DFT results

VB₂ [R-3m], uniaxial strain ε = +1.6% along [0001]; r²SCAN; average lateral strain -0.289 %